DFT results

1. Pd4Au (space group No. 71): r2SCAN Curie temp. 252 K, mean-field transition temperature TMF 313 K, Weiss constant θ 313 K, magnon band width 676 meV
2. Sc3Fe2Ge4 (space group No. 2): r2SCAN average net Bader charge per Sc atom 1.53 e, average net Bader charge per Fe atom -0.07 e, average net Bader charge per Ge atom -1.11 e
3. C12H6O3 (space group No. 15): r2SCAN+rVV10 shifted to the HSE06 gap direct absorption edge (α = 1 μm⁻¹) 4.11 eV, theoretical E_onset − Eg 0.18 eV, direct absorption edge (α = 10 μm⁻¹) 4.49 eV, α_dir(589 nm) 0.00 per μm, theoretical maximum power conversion efficiency of a 0.5 μm thick solar cell from direct absorption 0.0 %
4. Ra2LaIrO6 (space group No. 225): r2SCAN n(La 5d) per atom summed over filled states 1.5, band center ε_5d − EF of occupied La states -4.07 eV, n(La 4f) per atom summed over filled states 0.3, band center ε_4f − EF of occupied La states -3.05 eV, n(Ir 5d) per atom summed over filled states 6.3, band center ε_5d − EF of occupied Ir states -4.58 eV
5. NbAsO4 (space group No. 4): r2SCAN splitting of the top two valence bands 0.00 eV
6. Al2Si2O5(OH)4 (space group No. 9): r2SCAN + SOC spin splitting ΔEVB 0.00 meV, spin-splitting energy ΔE (CB) 0.00 meV
7. BaPb2SnBr8 (space group No. 10): r2SCAN+rVV10 shifted to the HSE06 gap RI at 589 nm (14° from the c axis) 2.20, refractive index along the b axis at 589 nm 2.23, refractive index at 589 nm for light polarized at 15° to a 2.25
8. Sr3PdCu (space group P21/m): r2SCAN worst-axis ρ0λ 27.8 ×10⁻¹⁶ Ω m²
9. LaMgPdAg (space group No. 160): r2SCAN interband ε2 at 0.5 eV 46, interband ε2 at 0.75 eV 29, interband ε2 at 1 eV 24, interband ε2 at 1.25 eV 22, interband ε2 at 1.5 eV 17, interband ε2 at 2 eV 9.9
10. RbMgPO4 (space group Pna21): r2SCAN density of states effective mass for electrons 0.49 mₑ, effective density of states at the conduction band edge at 300 K 8.7e+18 per cm³, ΔE to next CB 1.64 eV, effective mass (holes) 7.7 mₑ, hole density-of-states effective mass 7.1 mₑ, effective density of states in the valence band at 300 K 4.7e+20 per cm³
11. Ba8IrPt2In (space group No. 10): r2SCAN N(EF) 0.58 per eV per atom
12. Hf2ZnIn (space group No. 123): r2SCAN interband ε2 at 3 eV 15, interband ε2 at 5 eV 11